DFT results

monoclinic HfO2 in #14, V_Hf–V_O center, charge -1, spin 1/2, on the O site with 3 Hf at a mean 2.08 Å, about C1 symmetry, nucleus: O with 3 Hf at 2.04 to 2.11 Å, 2.55 Å from the atom with the most spin
functional: DD-PBE0 on HSE06 geometries
remark: this charge is never the stable one
¹⁷O Fermi contact term: -2.89 MHz
anisotropic ¹⁷O hyperfine coupling constant b (A∥ = a + 2b): -3.40 MHz
Voronoi atomic spin population ρ: 0.016 electrons

gas-phase reaction Zr(NHtBu)(NMe2)3 → Zr(NMe2)3 + NHtBu
functional: r2SCAN-D4//PBE0-D3(BJ)
remark: not checked against measurements
bond dissociation enthalpy at 298 K: 372.7 kJ/mol

amorphous InGaZnO4 generated with a cooling rate of 3 K/ps, O atom (neighbours Ga at 1.87 Å (which has 4 O), Ga at 1.91 Å (5 O), Zn at 2.15 Å (4 O), Zn at 2.24 Å (3 O); 3.17 Å from the defect) at an O vacancy (charge 0; the missing O was bonded to 1 Ga and 3 Zn; nearest metals Ga at 1.6 Å, Zn at 1.8 Å, Zn at 1.8 Å, Zn at 3.1 Å and Ga at 3.4 Å)
functional: HSE06 on r2SCAN geometries
remark: such values missed their lab check; a learned potential made the glass
¹⁷O quadrupolar coupling constant C_Q: 2.74 MHz
asymmetry ηQ of the quadrupole coupling tensor: 0.29

crystalline NiCl2 in R-3m, etch reaction NiCl2(s) + 2 pyridine(g) → NiCl2(py)2(g) (py = pyridine)
functional: r2SCAN+rVV10
remark: a structure isn't fully relaxed; another spin state is close in energy
overall reaction energy, normalised to the number of atoms removed: -0.11 eV

nickel silicide NiSi in #62
functional: r2SCAN + defect scattering theory
remark: not checked against measurements; this defect holds the excess only below a site fraction of about 2e-08 at 400 °C
Δρ0 per at.% excess Ni, Si-vacancy-compensated, dilute limit: 26.2 uOhm cm

splitting of Al(C2H5)Br* into AlBr* and C2H5* on the Al3Ta(110) surface with aluminum as the outermost layer
functional: harmonic transition-state theory on optB88-vdW//rev-vdW-DF2
remark: the same calculation in rev-vdW-DF2 missed its lab check on barriers; the surface itself rearranges; the saddle has no imaginary mode on a rigid slab
log10(k_rev/s⁻¹) at 300 °C, per site at unit coverages: 10.1

polar orthorhombic (Pca21) ZrO2 with Al on 3.12% of the cation sites, Sc on 3.12% of the cation sites and compensating vacancies on 1.56% of the O sites, stress-free, one quasi-random Zr30AlScO63 cell
functional: PBEsol
remark: not checked against measurements
a-axis length: 5.239 Å
b-axis length: 5.040 Å
lattice constant c: 5.067 Å

CH2NH adsorbed on Ni-terminated δ-Ni2Si(100) (axes b < a < c)
functional: r2SCAN+rVV10//rev-vdW-DF2
remark: the same calculation in rev-vdW-DF2 missed its lab check
energy of adsorption (negative = exothermic): -1.80 eV
formation energy referenced to gas-phase CH4, NH3 and H2: 0.88 eV

wurtzite Al0.67Sc0.33N with Zn on 2.08% of the cation sites and Ti on 2.08% of the cation sites, stress-free, one quasi-random Al30Sc16TiZnN48 cell
functional: r2SCAN+rVV10
static k value perpendicular to the c-axis at fixed strain: 9.65
ε33^S (static): 13.69

AlN(0001), with NH2 on three in four of the top Al atoms and NH3 on the rest, bis(2,4-dimethylpentadienyl)ruthenium adsorbed, 1.00 nm² cell, gas at 10 Pa
functional: transition-state theory on r2SCAN+rVV10
remark: not checked against measurements; the polar slab has an unscreened field
log10 of the equilibrium fractional coverage by the intact molecule at 250 °C, ignoring reactions: -7.2

rutile TiO2 with 2 Al for Ti and 1 O vacancy in 8 formula units, lowest arrangement found, (110) film at +2% biaxial strain, space group Cm, the ideal rutile cell's axes a ≤ b
functional: PBEsol on r2SCAN+rVV10 geometries
remark: this method missed its lab check
ion-clamped dielectric constant in the a direction: 5.68
high-frequency relative permittivity ε∞ in the b direction: 5.68
clamped-ion dielectric constant in the c direction: 6.46

reaction Sc(acac)2* → Sc(acac)* + acac* on Al/Sc-terminated Al3Sc(111), acac: acetylacetonate
functional: rev-vdW-DF2
remark: an earlier saddle may be higher
stretched Sc-C bond length in the TS geometry (bond breaking): 3.26 Å
transition-state imaginary-mode wavenumber with immobile slab atoms, sign dropped: 41 1/cm
transition-state net Bader charge of the adsorbate: -0.99 e
ΔZPE‡ (forward): 0.01 eV

N dangling bond (backed by two Si) with Se in place of the N near the interface of SiO2 on Si3N4, within non-crystalline Si3N4, 6.0 Å from interface no. 2
functional: HISS
remark: one site in one model; not checked against measurements
passivation reaction energy (negative if exothermic) exchanging atoms with trigonal Se and N2 molecules (Fermi level at mid-gap of amorphous Si3N4): 0.76 eV

elementary step Mo(OH)* + H* → Mo* + H2O* on tetragonal MoSi2(112) with Si termination
functional: rev-vdW-DF2
remark: this method puts whole depositions too far uphill
reaction energy at infinite separation of the adsorbed species: 1.60 eV

amorphous Al2O3 with 7.2 OH per nm², reaction O-[C3H9Si]* + MoOCl4 → O-MoCl4(O[C3H9Si])* at a full inhibitor layer of (dimethylamino)trimethylsilane (bound by SiMe3(NMe2) + H* → SiC3H9* + C2H7N; 2.7 per nm²), 1.11 nm² cell
functional: r2SCAN+rVV10
remark: not checked against measurements; an unconfirmed saddle; one patch of a glass that a learned potential made; the slab has a lower form
apparent activation energy relative to the separated reactants: 0.89 eV
ETS − EIS, with the adsorbed state as initial state (IS): 1.61 eV

Br-modified H-Si(111) (originally one H on each top Si, 7.8 Br/nm² in place of H), recoil ejection of Br from the surface, Br knocked outward at 0° to the surface normal, no atom higher, 1 Br-Si bond to the substrate, 1.15 nm² supercell at 0 K
functional: HSE06 on r2SCAN geometries
remark: the same calculation in r2SCAN missed its lab check on differences between elements' cohesive energies
single-point removal energy of neutral Br with no geometry optimization: 3.33 eV

clean Mo(110) surface, reaction MoOF4 → MoOF3* + F* at a full inhibitor layer of acetylacetone (enol) (bound by Hacac → C5H7O2* + ½ H2; 3.3 per nm²), 1.54 nm² supercell
functional: optB88-vdW//r2SCAN+rVV10
remark: not checked against measurements; other bonds change too; the top may be a constrained point on the way into the layer
apparent activation energy relative to the separated reactants: 0.57 eV

amorphous SiO2 slab bearing 4.1 OH per square nanometer of surface, band of the antisymmetric Si-O stretch of O bonded to two Si (the lower in wavenumber of 2 such; one mode per cell) at the reacting site after the step O-H* + O-SiH3* → (O)2SiH2* + H2 (earlier: SiH3(NiPr2) binds at O-H and loses NiPr2 as HNiPr2), cell area 1.5 nm²
functional: PBEsol
remark: one small patch, and a learned potential made the glass; the product may have lower forms
bond length averaged over the stretching bonds: 1.649 Å

S substituting for Ni at the Σ3 (111)[1-10] symmetric tilt grain boundary in CsCl-type NiAl, most stable site, one solute atom per 0.57 nm²
functional: r2SCAN
shortest S-Ni distance from the solute: 2.10 Å
shortest S-Al distance from the solute: 2.45 Å
S solute charge from Bader analysis: -1.63 e
Voronoi polyhedral volume of the S solute atom: 13.7 Å³

Ge(GeH3)(OH)2-GeH3/H2O etch reaction (germanium cluster model, Ge-Ge bond breaking, H3PO4-assisted, aqueous), 3 extra explicit H2O, [etchant] = 1 M, direct route, no adduct
functional: PBE0-D3(BJ)/SMD//B3LYP-D4
remark: this method missed its lab check; the change with temperature is unreliable; ωB97M-V's barriers for Ge and SiGe are far above those from measured etch rates
log10 of the per-bond transition state theory rate in s⁻¹ at 80 °C in 1 M etchant: -8.4
log10 of the per-bond transition state theory rate in s⁻¹ at 160 °C in 1 M etchant: -6.4

H replacing one P atom in isolated phosphorene
functional: rev-vdW-DF2
remark: not checked against measurements
formation energy when neutral (from H2 gas and black P): 0.86 eV
formation energy when neutral (with P from the monolayer itself and the rest from the elements): 0.97 eV

amorphous In-Ga-Zn-O (In:Ga:Zn = 2:1:1), O atom (bonded to 2 In and 2 Zn; 3.69 Å from the defect) at an O vacancy holding two H (charge +2; as one H on metal and a hydroxyl; the missing O was bonded to 3 In; nearest metals In at 1.9 Å, In at 2.1 Å, In at 2.3 Å, In at 3.1 Å and Ga at 3.3 Å)
functional: r2SCAN
remark: such values missed their lab check; a learned potential made the glass; the sign means little, as η is near 1
¹⁷O quadrupolar coupling constant C_Q: 1.37 MHz
asymmetry ηQ of the quadrupole coupling tensor: 0.93

amorphous In-Ga-Zn-O (In:Ga:Zn = 10:1:1), O atom (of a hydroxyl; neighbours In at 2.08 Å (which has 5 O), In at 2.12 Å (5 O); H at 1.008 Å; 1.01 Å from the defect) at interstitial H (charge -1; as a hydroxyl; nearest metals In at 2.6 Å, In at 2.6 Å, In at 2.8 Å, In at 2.9 Å and In at 3.0 Å)
functional: LAK on r2SCAN geometries
remark: such values missed their lab check; a learned potential made the glass; it may ionize in a larger cell; metals trap two of the electrons, and in HSE06 such forms are almost never as stable as charge +1; includes a lasting rearrangement of the glass
¹⁷O quadrupolar coupling constant C_Q: 5.44 MHz
asymmetry ηQ of the quadrupole coupling tensor: 0.84

transition state for the gas-phase ligand-exchange reaction ZrCl4 + Zn(C2H5)2 → Zr(C2H5)Cl3 + Zn(C2H5)Cl, singlet-state reaction
functional: ωB97X-D3(BJ)
breaking Zr–Cl bond length: 2.50 Å
breaking-bond Zr-Cl MBO: 0.72
breaking Zn–C bond length: 2.13 Å
breaking-bond Zn-C MBO: 0.55
length of the developing zirconium–carbon bond: 2.41 Å
Mayer bond order of the incipient Zr···C bond: 0.54